compound	case	functional	remark	result
amorphous mixed oxide of indium, gallium and zinc in the atomic proportions 10:1:1	O atom (bonded to 3 In and 1 Zn; 3.31 Å from the defect) at an O vacancy holding one H (charge +1; as H on metal; the missing O was bonded to 2 In and 1 Ga; nearest metals Ga at 2.0 Å, In at 2.4 Å, In at 2.7 Å, In at 3.1 Å and In at 3.3 Å)	LAK on r2SCAN geometries	such values missed their lab check; a learned potential made the glass	¹⁷O quadrupolar coupling constant C_Q 1.17 MHz
low-density amorphous structure of InGaZnO4 at 5.53 grams per cubic centimetre	O atom (bonded to 1 In, 1 Ga and 1 Zn; to 1 In, 2 Ga and 1 Zn without the defect; 3.57 Å from the defect) at an O vacancy (charge +2; the missing O was bonded to 2 In and 1 Ga; nearest metals In at 2.1 Å, In at 2.5 Å, Ga at 2.6 Å, Ga at 3.2 Å and Zn at 3.6 Å)	HSE06 on r2SCAN geometries	such values missed their lab check; a learned potential made the glass; includes a lasting rearrangement of the glass	¹⁷O quadrupolar coupling constant C_Q -3.80 MHz
amorphous mixed oxide of indium, gallium and zinc in the atomic proportions 4:2:3	O atom (neighbours Zn at 2.04 Å (which has 3 O), Zn at 2.08 Å (4 O), In at 2.19 Å (6 O), In at 2.22 Å (6 O); 2.57 Å from the defect) at an O vacancy holding one H (charge -1; as H on metal; the missing O was bonded to 2 In and 2 Zn; nearest metals Zn at 1.8 Å, Zn at 1.9 Å, In at 2.1 Å, In at 2.5 Å and Zn at 3.6 Å)	LAK on r2SCAN geometries	such values missed their lab check; a learned potential made the glass; it may ionize in a larger cell; metals trap two of the electrons, and in HSE06 such forms are almost never as stable as charge +1; the sign means little, as η is near 1	¹⁷O quadrupolar coupling constant C_Q 1.78 MHz; quadrupole asymmetry parameter η 0.99
amorphous mixed oxide of indium, gallium and zinc in the atomic proportions 1:3:2	O atom (bonded to 1 Ga and 2 Zn; 3.27 Å from the defect) at an O vacancy holding one H (charge -1; as H on metal; the missing O was bonded to 1 In, 1 Ga and 1 Zn; nearest metals Zn at 1.5 Å, Ga at 1.6 Å, In at 2.4 Å, Ga at 3.1 Å and Zn at 3.3 Å)	HSE06 on r2SCAN geometries	such values missed their lab check; a learned potential made the glass; the structure isn't a minimum in HSE06; metals trap two of the electrons, and in HSE06 such forms are almost never as stable as charge +1; the sign means little, as η is near 1	¹⁷O quadrupolar coupling constant C_Q -3.70 MHz
In2O3 in the amorphous phase	O atom (bonded to 3 In; 3.59 Å from the defect) at an O vacancy holding two H (charge +2; as one H on metal and a hydroxyl; the missing O was bonded to 4 In; nearest metals In at 2.0 Å, In at 2.1 Å, In at 2.7 Å, In at 2.8 Å and In at 3.8 Å)	DFT (r2SCAN)	such values missed their lab check; a learned potential made the glass	¹⁷O quadrupolar coupling constant C_Q 5.46 MHz; quadrupole asymmetry parameter η 0.79
amorphous InGaO_x (In/Ga = 1/5)	O atom (bonded to 3 Ga at 1.84 to 1.96 Å), quenched structure 2, no defects	r2SCAN with semicore states	such values missed their lab check; a learned potential made the glass	¹⁷O quadrupolar coupling constant C_Q 6.17 MHz
amorphous mixed oxide of indium, gallium and zinc in the atomic proportions 2:1:1	O atom (bonded to 2 In and 2 Zn at 1.96 to 2.22 Å), quenched structure 1, no defects	HSE06 on r2SCAN geometries	such values missed their lab check; a learned potential made the glass	¹⁷O quadrupolar coupling constant C_Q -3.22 MHz
amorphous In-Ga oxide (In:Ga = 2:1)	O atom (bonded to 2 In and 2 Ga; 3.32 Å from the defect) at an O vacancy holding two H (charge 0; as two H on metals; the missing O was bonded to 3 In and 1 Ga; nearest metals Ga at 1.9 Å, In at 2.2 Å, In at 2.3 Å, In at 2.5 Å and In at 3.4 Å)	LAK on r2SCAN geometries	such values missed their lab check; a learned potential made the glass	¹⁷O quadrupolar coupling constant C_Q 3.49 MHz
amorphous mixed oxide of indium, gallium and zinc in the atomic proportions 2:1:3	O atom (bonded to 3 In and 1 Zn at 2.07 to 2.37 Å), quenched structure 2, no defects	DFT (r2SCAN)	such values missed their lab check; a learned potential made the glass	¹⁷O quadrupolar coupling constant C_Q 2.79 MHz; quadrupole asymmetry parameter η 0.29
amorphous In-Ga-Zn oxide (In:Ga:Zn = 1:3:6)	O atom (bonded to 1 In, 1 Ga and 2 Zn at 1.79 to 2.35 Å), defect-free, quenched sample 3	r2SCAN with semicore states	such values missed their lab check; a learned potential made the glass	¹⁷O quadrupolar coupling constant C_Q -3.33 MHz
amorphous InGaO_x (In/Ga = 3/1)	O atom (bonded to 3 In and 1 Ga; 2.60 Å from the defect) at interstitial H (charge +1; as a hydroxyl; nearest metals Ga at 2.4 Å, In at 2.5 Å, Ga at 2.5 Å, In at 2.6 Å and In at 3.3 Å)	LAK on r2SCAN geometries	such values missed their lab check; a learned potential made the glass	¹⁷O quadrupolar coupling constant C_Q 2.15 MHz
amorphous InZnO_x (In/Zn = 1/3)	O atom (bonded to 1 In and 3 Zn at 1.91 to 2.16 Å) (the highest in coupling of 3 such), quenched structure 4, no defects	LAK on r2SCAN geometries	such values missed their lab check; a learned potential made the glass	¹⁷O quadrupolar coupling constant C_Q 2.71 MHz
amorphous mixed oxide of indium, gallium and zinc in the atomic proportions 3:2:1	O atom (bonded to 3 In at 2.03 to 2.12 Å), quenched structure 1, no defects	HSE06 on r2SCAN geometries	such values missed their lab check; a learned potential made the glass; the sign means little, as η is near 1	¹⁷O quadrupolar coupling constant C_Q 5.22 MHz
amorphous mixed oxide of indium, gallium and zinc in the atomic proportions 5:1:6	O atom (bonded to 1 In, 1 Ga and 2 Zn at 1.90 to 2.12 Å), quenched structure 2, no defects	HSE06 on r2SCAN geometries	such values missed their lab check; a learned potential made the glass	¹⁷O quadrupolar coupling constant C_Q -1.37 MHz
amorphous In-Ga-Zn oxide (In:Ga:Zn = 2:3:1)	O atom (bonded to 2 In and 1 Ga; 2.24 Å from the defect) at an O vacancy holding one H (charge +1; as H on metal; the missing O was bonded to 2 In, 1 Ga and 1 Zn; nearest metals Ga at 1.8 Å, In at 2.1 Å, Zn at 2.5 Å, In at 2.5 Å and In at 3.6 Å)	LAK on r2SCAN geometries	such values missed their lab check; a learned potential made the glass	¹⁷O quadrupolar coupling constant C_Q 5.20 MHz
amorphous InGaO_x (In/Ga = 1/1)	O atom (bonded to 2 In and 1 Ga; 3.00 Å from the defect) at an O vacancy holding one H (charge +1; as H on metal; the missing O was bonded to 2 In and 2 Ga; nearest metals In at 2.2 Å, Ga at 2.4 Å, Ga at 2.4 Å, In at 2.8 Å and Ga at 3.4 Å)	DFT (r2SCAN)	such values missed their lab check; a learned potential made the glass	¹⁷O quadrupolar coupling constant C_Q 5.98 MHz; quadrupole asymmetry parameter η 0.73
Ga2O3 in the amorphous phase	O atom (bonded to 3 Ga at 1.83 to 1.93 Å), quenched structure 3, no defects	DFT (r2SCAN)	such values missed their lab check; a learned potential made the glass	¹⁷O quadrupolar coupling constant C_Q 5.55 MHz; quadrupole asymmetry parameter η 0.07
amorphous mixed oxide of indium, gallium and zinc in the atomic proportions 1:1:2	O atom (bonded to 3 In and 1 Zn at 2.01 to 2.27 Å), quenched structure 3, no defects	LAK on r2SCAN geometries	such values missed their lab check; a learned potential made the glass	¹⁷O quadrupolar coupling constant C_Q -1.59 MHz
amorphous In-Ga-Zn oxide (In:Ga:Zn = 1:2:1)	O atom (bonded to 4 Zn; to 3 Zn without the defect; 2.32 Å from the defect) at an O vacancy holding two H (charge 0; as two H on metals; the missing O was bonded to 1 In, 2 Ga and 1 Zn; nearest metals Zn at 1.9 Å, Ga at 2.0 Å, In at 2.2 Å, Ga at 3.0 Å and Ga at 3.2 Å)	HSE06 on r2SCAN geometries	such values missed their lab check; a learned potential made the glass; includes a lasting rearrangement of the glass	¹⁷O quadrupolar coupling constant C_Q 2.13 MHz
amorphous InZnO_x (In/Zn = 5/1)	O atom (bonded to 4 In at 2.06 to 2.24 Å), quenched structure 2, no defects	DFT (r2SCAN)	such values missed their lab check; a learned potential made the glass	¹⁷O quadrupolar coupling constant C_Q 2.17 MHz; quadrupole asymmetry parameter η 0.46
amorphous mixed oxide of indium, gallium and zinc in the atomic proportions 3:1:2	O atom (bonded to 2 In and 1 Zn; to 2 In and 2 Zn without the defect; 3.07 Å from the defect) at an O vacancy holding one H (charge +1; as H on metal; the missing O was bonded to 3 In and 1 Zn; nearest metals Zn at 1.7 Å, In at 2.2 Å, In at 2.5 Å, In at 2.6 Å and In at 3.4 Å)	LAK on r2SCAN geometries	such values missed their lab check; a learned potential made the glass; includes a lasting rearrangement of the glass	¹⁷O quadrupolar coupling constant C_Q 4.54 MHz
amorphous mixed oxide of indium, gallium and zinc in the atomic proportions 2:2:1	O atom (bonded to 1 In, 1 Ga and 1 Zn at 1.83 to 2.21 Å), quenched structure 3, no defects	r2SCAN with semicore states	such values missed their lab check; a learned potential made the glass	¹⁷O quadrupolar coupling constant C_Q 5.75 MHz
amorphous GaZnO_x (Ga/Zn = 2/1)	O atom (bonded to 3 Ga at 1.85 to 2.20 Å), quenched structure 2, no defects	HSE06 on r2SCAN geometries	such values missed their lab check; a learned potential made the glass	¹⁷O quadrupolar coupling constant C_Q 4.82 MHz
amorphous In-Ga-Zn oxide (In:Ga:Zn = 1:4:1)	O atom (bonded to 1 In and 2 Ga at 1.83 to 2.27 Å), defect-free, quenched sample 1	r2SCAN with semicore states	such values missed their lab check; a learned potential made the glass	¹⁷O quadrupolar coupling constant C_Q 5.13 MHz